Computed values

## gaseous Ni(CO)3(py), name: tricarbonyl(pyridine)nickel
B2GP-PLYP-D3(BJ)//ωB97X-D3(BJ) results
remark: not checked against measurements; another form is lower in this method; spin-contaminated
adiabatic electron affinity EA_ad (anion fragments into a weakly bound complex): -0.02 eV
anion VDE (anion is a weakly bound complex of fragments): 1.26 eV

## hydroxylated α-Al2O3(0001) (15.3 bridging OH/nm²), Al atom (in C4H10AlO; bonded to O and C, and to 2 O of the surface) of the adsorbed product of the step O-AlEt2* + H2O2 → O-AlEt(OEt)* + H2O (earlier: AlEt3 monomer binds at O-H and loses Et as C2H6), surface concentration Γ = 0.73 nm⁻²
PBEsol ΔSCF on r2SCAN+rVV10 geometries results
remark: not checked against measurements; the product may have lower forms
shift in Al 2p3/2 binding energy from that of Al bonded to 3 C in triethylaluminium vapour: -1.61 eV

## bilayer of ZrSSe (S-Zr-Se from the bottom) on ZrSSe (Se-Zr-S from the bottom) in AcB CaB stacking, site letters run upward through the stack, cations lowercase and anions uppercase
optB86b-vdW results
remark: not checked against measurements
potential step ΔV (upper minus lower vacuum): -19.4 mV
in-plane rigid-layer mode frequency: 14.4 1/cm
interlayer breathing mode frequency in the rigid-layer approximation: 34.6 1/cm
mean on-site electrostatic potential of the top layer with respect to that of the bottom layer: -14.3 mV

## one Sn adatom at the A step of Cu(111), the step with a square microfacet
DFT-PBEsol results
remark: the same calculation in r2SCAN+rVV10 missed its lab check on barriers
diffusion barrier for hops on the terrace above the step: 0.040 eV
barrier to adatom hopping along the ascending step edge, on the lower terrace side: 0.233 eV
descent saddle-point energy for the hop mechanism, relative to the upper-edge adsorption site: 0.523 eV
ES barrier for descent by hopping, E_saddle(step) − E_saddle(terrace): 0.445 eV
exchange barrier for interlayer transport down the step, measured from the upper-edge site: 0.230 eV
step-edge (Ehrlich–Schwoebel) barrier for interlayer exchange, descent saddle minus terrace saddle: 0.151 eV

## atomic B on the stepped Ir(211) surface, 1.4 B atoms/nm², most stable site
rev-vdW-DF2 results
B height above the topmost atoms of the clean surface: 0.04 angstrom
d_min(B–Ir): 2.10 angstrom
Bader effective charge of B: 0.28 e

## Ni2Al3 (P-3m1, trigonal), Nb in solid solution, chemical potentials bounded by the elemental phases or spontaneous vacancy formation, competing compounds not considered
PBEsol on r2SCAN geometries results
remark: the same calculation in r2SCAN missed its lab check; may not be converged with the cell's size; this route is in doubt
equilibrium activation energy for diffusion by the Ni vacancy mechanism, relative to its most stable site (Ni-rich limit): 6.07 eV
equilibrium activation energy Q for diffusion via Ni vacancies in the Al-rich limit, measured from its lowest-energy site: 1.93 eV

## thermal ALD of RuSi on Ru/Si-terminated CsCl-type RuSi(110) from RuH2(PF3)4, then SiH2I2, doses: 10 Pa for 2 s then 100 Pa for 10 s, with 5 s purges
a mean-field microkinetic model on r2SCAN+rVV10//rev-vdW-DF2 (worse than guessing on published processes) results
remark: this model missed its lab check; growth from the precursor alone may be false; some by-products' volatility is assumed; unlimited, CVD-like growth from an endless supply of gas, off the film's composition; the precursor alone deposits more if its residues can form a compound; not yet steady
net growth per cycle (GPC) of Ru at 400 °C: 1.0 atoms/nm²
net growth per cycle (GPC) of Si at 400 °C: 1.5 atoms/nm²

## the reaction Si3H8* → SiH3SiH2SiH2* + H* on Si-terminated PtSi(011) (axes b < a < c) precovered with 3.8 CH3 per nm², 1.58 nm² cell
harmonic transition-state theory on RPBE//rev-vdW-DF2 results
remark: the reactant is unbound in this method, so this means little
log10 of the forward rate coefficient in s⁻¹ at 200 °C: 4.3
log10 of the forward rate coefficient in s⁻¹ at 300 °C: 5.5
log10 of the forward rate coefficient in s⁻¹ at 400 °C: 6.4

## protonolysis reaction MoBr4(g) + HCl(g) → MoBr3Cl(g) + HBr(g)
ωB97M-V//ωB97X-D3(BJ) results
remark: this method missed its lab check on activation energies; part of the path wasn't followed, so the barrier may be higher
TS enthalpy relative to isolated reactants (triplet surface, T = 298 K): 57.8 kJ mol⁻¹

## RuF5 adsorbed on Ru(0001) already carrying 13.8 Al adatoms per square nanometre, A = 1.02 nm²
optB88-vdW//rev-vdW-DF2 results
remark: the same calculation in rev-vdW-DF2 missed its lab check on clean surfaces; an adsorbed state may be short-lived; it may split as it lands
adsorbate binding energy (negative = attractive): -7.01 eV
ΔΔE_ads vs. clean surface (positive = weaker binding): -2.49 eV

## fully dehydroxylated α-quartz SiO2(0001) surface terminated by siloxane bridges, reaction SiH(NMe2)3 → SiH(NMe2)2* + NMe2* (dissociative adsorption), simulation cell of area 1.44 nm²
rev-vdW-DF2//r2SCAN+rVV10 results
remark: not checked against measurements; another bond may react more easily; may be largely strain
energy change on forming the product from the separated reactants: 2.81 eV

## AlH3(N(CH3)3) adsorbed on Al/Sc-terminated Al3Sc(111) precovered with 2.5 Me-amd per nm², 2.03 nm² cell, Me-amd: N,N'-dimethylacetamidinate
RPBE//rev-vdW-DF2 results
remark: the same calculation in rev-vdW-DF2 missed its lab check on clean surfaces; the layer rearranges into a higher form than its reference, and a lower one may exist; it may split as it lands; an adsorbed state may be short-lived; the clean surface's cell may differ in width
ΔΔE_ads vs. clean surface (positive = weaker binding): 0.82 eV

## a-ZrO2/a-SiO2 stack, Zr atom (bonded to 7 O at 1.97 to 2.55 Å; 2.8 Å from the defect's centre; 2.9 Å into the amorphous ZrO2 from the interface) at interstitial H (charge +1; 4.6 Å into the amorphous ZrO2 from the interface) in a stack
HSE06 ΔSCF results
remark: atoms' shifts narrowly missed their lab check; one small model of the interface
zirconium 3d binding energy minus its average over the interior of the amorphous ZrO2 lacking the defect: 0.16 eV

## solid C18H45B3N6 (SMILES CC(C)N(B1NB(N(C(C)C)C(C)C)NB(N(C(C)C)C(C)C)N1)C(C)C), molecular crystal, C1c1, 2 formula units per primitive cell
rev-vdW-DF2 results
remark: this method missed its lab check on differences between like compounds; probably too high, as the crystal has no thermal expansion or disorder
sublimation entropy ΔS_sub at 298 K and 1 bar: 253 J/(mol K)

## wurtzite BeO, migration of the titanium interstitial, path: the lowest for long-range travel within one plane, charge +2
DFT-r2SCAN results
remark: the supercell may bias an open shell's anisotropy; not checked against measurements
migration barrier at a hydrostatic volumetric strain of -1.5%: 1.206 eV
migration barrier at a hydrostatic volumetric strain of +1.5%: 1.229 eV
activation energy for migration under -2% biaxial strain in the (001) plane: 1.000 eV
activation energy for migration under +2% biaxial strain in the (001) plane: 1.332 eV
Em under [100] uniaxial stress at -1% strain (most favourable orientation): 1.148 eV
Em under [100] uniaxial stress at +1% strain (most favourable orientation): 1.200 eV

## bare monoclinic WO3(001), ordered monolayer of the thiol C7H8S (R-SH → RS* + H*, R = benzyl, H* on a surface anion), 1.84 molecules per nm², 1 per cell
rev-vdW-DF2 results
remark: this kind of calculation missed its lab check; protons moved, so the layer isn't quite the equation's product
SAM thickness (uncoated surface's top atom to molecules' top atom, H atoms excluded): 3.0 angstrom

## rearranged form of bare monoclinic HfO2(001), then modified (O replaced by S: 11.4 per nm²), recoil ejection of Hf from the surface, kick along the outward normal to the Hf atom, which has 2 Hf-O and 5 Hf-S bonds to the surface and lies 1.36 Å below the highest atom, 1.06 nm² cell at 0 K
PBEsol on r2SCAN geometries results
remark: not checked against measurements
ΔE for removal of neutral Hf to infinity (all atoms frozen): 17.85 eV

## slab of Ge(100)-(2×1) with one OH and one H bonded to every dimer, OH lining one side of the row and H the other, etch step (*Ge)2(*GeH)Ge(OH) + HCl(g) → (*Ge)(*GeH)GeCl(OH) + *GeH (HCl breaking the Ge-Ge back bond), at the Ge (initially O 1.80 Å, Ge 2.44/2.45/2.52 Å) where the 2.45 Å bond breaks, 1.28 nm² cell area
RPBE//r2SCAN+rVV10 results
remark: not checked against measurements; a proton is already shared or passed in the adsorbed state
binding energy of the reactant to the surface (negative if bound): -0.11 eV

## one Y atom on free-standing monolayer 1T-SnS2 with two S vacancies, one in each face and as close as they can be
RPBE on r2SCAN+rVV10 geometries results
remark: the same calculation in r2SCAN+rVV10 missed its lab check; a lower state that displaces an atom of the sheet isn't counted
Eb at the lowest-energy site, relative to the free atom (positive = bound): 5.46 eV
most favorable site energy, adatom on the perfect sheet as reference: -0.23 eV

## lone Na ad-atom directly on RuAl(110), with no layer in between
rev-vdW-DF2 results
d_min(adatom–Ru) at the lowest-energy adsorption site: 3.00 angstrom
adatom z coordinate at its ground-state site, with the clean surface's topmost atom at z = 0: 2.56 angstrom
Bader charge in the ground-state adsorption site: 0.76 e
Hirshfeld spin moment (absolute value) of the adsorbed atom at its global-minimum adsorption site: 0.00 μ_B

## excess Pt atom in non-crystalline HfO2, q = +4, EF = Eg/2 above the VBM, average of the lowest-energy sites of all cells
DFT-r2SCAN results
remark: not checked against measurements; a learned potential made the glass; the glass settled further in some cells
solution energy with bulk platinum as the reference state: 5.88 eV
solution energy (atomic Pt reference): 0.21 eV

## argutite (GeO2), fluorine-nitrogen pair (F_{O}–N_{O}), charge 0, C2v symmetry, atom: the defect's N, with 3 Ge as neighbours
DFT-r2SCAN results
on-site force constant along the stiffest axis (all other atoms fixed): 38.4 eV/Å²
second-largest eigenvalue of the single-atom Hessian (all other atoms frozen): 37.1 eV/Å²
smallest eigenvalue of the on-site force-constant matrix with all other atoms held fixed: 7.50 eV/Å²

## zinc-blende GaAs (F-43m, cubic), interstitial iron, charge +2, spin 2, about C3v symmetry, nucleus: Ga with 4 As at 2.43 to 2.52 Å and 1 Fe at 3.00 Å, 3.0 Å from the atom with the most spin, mean of 3 alike
DFT-HSE06 results
remark: the isotropic part lacks core polarization
principal value of A(⁶⁹Ga) closest to zero: 4.44 MHz
gallium-69 hyperfine parameter along the principal axis of second-strongest coupling: 4.58 MHz
gallium-69 hyperfine parameter along the principal axis of strongest coupling: 5.16 MHz

## amorphous oxide of In and Ga in the atomic ratio 1:2, Ga atom (bonded to 4 O; 3.14 Å from the defect) at an O vacancy with one H 4.3 Å away (charge +1; as H on metal; the missing O was bonded to 1 In and 2 Ga; the metals nearest to the vacant site are Ga at 1.9 Å, In at 2.0 Å, Ga at 2.3 Å, In at 2.9 Å and Ga at 3.5 Å)
LAK on r2SCAN geometries results
remark: such values missed their lab check; a learned potential made the glass; the sign means little, as η is near 1
C_Q (e²qQ/h) of ⁷¹Ga: -13.1 MHz